DFT results

TASK on r2SCAN geometries predicts that Zn2SnO4 (P4122) doped to 3.1×10²¹ cm⁻³ with Zr on the Sn sublattice (25% of sites) (periodically doped with neutral impurities, r2SCAN cell parameters from before doping, excluding SOC) (remark: not checked against measurements) has a band velocity relative to the undoped band's (corrected for the array's band folding, conduction band, at the level that one electron per dopant would reach) of 1.03, a spectral weight kept by the unfolded band (conduction band, at the level that one electron per dopant would reach) of 84 %, a share of the band on Zr (conduction band, at the level that one electron per dopant would reach) of 3.6 % and a share of the band on the replaced atom before doping (conduction band, at the level that one electron per dopant would reach) of 6.4 %. r2SCAN with HSE06 band edges predicts that the point defect Ag_Ta in anosovite-type tantalum(V) nitride (8f position, 6-fold N coordination at mean distance 2.09 Å, μi set to the elemental phases) (remark: not checked against measurements) has a formation energy with Fermi level in mid gap of 8.65 eV and a most stable charge with Fermi level in mid gap of 2 e. ωB97M-V/SMD//B3LYP-D4 gives the aqueous cleavage of the Si-Si bond of SiF-Si at a corner of a ten-atom cage cut from silicon and capped with H, as on a (111) face (a cluster model of silicon) by HF with H3O⁺ (with 3 extra water molecules treated explicitly, 1 mol L⁻¹ preassembled etchant, via an associative pathway) (remark: this method missed its lab check) a gas-phase electronic part of the Gibbs energy barrier at 25 °C of 115.1 kJ/mol, a continuum solvation part of the Gibbs energy barrier at 25 °C of -56.0 kJ/mol, a zero-point part of the Gibbs energy barrier at 25 °C of 7.7 kJ/mol, a thermal enthalpy part of the Gibbs energy barrier at 25 °C of 2.5 kJ/mol and an entropic (-TΔS) part of the Gibbs energy barrier at 25 °C of 51.4 kJ/mol. HSE06 on r2SCAN geometries predicts that a Zn atom (bonded to 4 O; 3.05 Å from the defect) at interstitial H (charge +1; as a hydroxyl; nearest metals Zn at 2.4 Å, Zn at 2.4 Å, Zn at 2.6 Å, Zn at 2.6 Å and In at 2.6 Å) in amorphous In-Zn oxide (In:Zn = 1:3) (remark: such values missed their lab check; a learned potential made the glass; the sign means little, as η is near 1) has a quadrupole coupling C_Q of ⁶⁷Zn of 12.6 MHz. PBEsol on HSE06 geometries gives N on O's site next to a vacancy of Mg in MgO (space group Fm-3m) (charge +1, spin 1, about Cs symmetry, nucleus: Mg with 5 O at 1.94 to 2.16 Å and 1 N at 2.17 Å, 2.17 Å from the atom with the most spin) a quadrupole coupling eQVzz/h of ²⁵Mg of 3.34 MHz and a net spin on the atom (in its Voronoi cell) of 0.030 electrons. optB88-vdW//rev-vdW-DF2 predicts that the reaction Hf(MeCp)* → Hf* + (MeCp)* on Hf/N-terminated HfN(100) (remark: this method puts whole depositions too far uphill) has a reaction energy (each species adsorbed separately) of 1.07 eV. HSE06 predicts that the Zr_Al–H_i center in sapphire (alumina) (charge -1, spin 1/2, about C1 symmetry, nucleus: Al with 6 O at 1.82 to 1.98 Å, 3.63 Å from the atom with the most spin) (remark: the isotropic part lacks core polarization) has a principal ²⁷Al hyperfine value (smallest in size) of 16.8 MHz, a principal ²⁷Al hyperfine value (middle in size) of 17.0 MHz and a principal ²⁷Al hyperfine value (largest in size) of 19.5 MHz. RPBE predicts that a single Mo adatom at an A step (with a square microfacet) of Pd(111) (remark: the same calculation in r2SCAN+rVV10 missed its lab check on metal adatoms; the adatom is metastable, as it's lower once it enters or rearranges the surface; functionals disagree on its spin; the slab's magnetism may be an artefact) has an adsorption energy at the step's foot, from the free atom (negative if bound) of -4.596 eV. r2SCAN+rVV10 gives wurtzite-structure ZnO with 12.5% cation-site occupancy by scandium and 6.25% charge-compensating metal-site vacancies (zero pressure, one Zn39Sc6O48 SQS) an effective coordination number of Zn of 4.0, a mean bond length of Zn of 1.967 Å, an effective coordination number of Sc of 4.1, a mean bond length of Sc of 2.002 Å, an effective coordination number of O of 3.7 and a mean bond length of O of 1.971 Å. rev-vdW-DF2 gives the band of the O-H stretch of hydrogen-bonded OH bonded to Hf and Si (one mode per cell) at the reacting site after the step O-SiMe3* + HfCl4 → O-HfCl3* + SiMe3Cl (earlier: SiMe3(NMe2) binds at O-H and loses NMe2 as HNMe2) on α-cristobalite SiO2(101) with 4.9 single silanols per nm² (1.6 nm² cell) (remark: not checked against measurements; the product may have lower forms) an infrared intensity (per cell, field normal to the surface) of 0.4 km/mol. r2SCAN gives the point defect Ag_Si in 3C-silicon carbide (space group #216) (total magnetization (μB): 3 for q = 0, 2 for q = -1) (remark: the spin is unsure; such energies were too low in their lab check) a vertical emission energy if radiative (electron capture at charge 0) of 0.22 eV, a vertical photoionization energy (electron release from charge -1) of 0.67 eV, a vertical emission energy if radiative (hole capture at charge -1) of 1.05 eV and a vertical photoionization energy (hole release from charge 0) of 1.50 eV. optB88-vdW//rev-vdW-DF2 predicts that the elementary step AlFI2* + * → AlI2* + F* on Ni2Al3(10-11) with Al termination (remark: the same calculation in rev-vdW-DF2 missed its lab check) has an activation barrier from the adsorbed reactant of 0.53 eV and an energy of the transition state relative to the gas-phase reactant of -2.34 eV.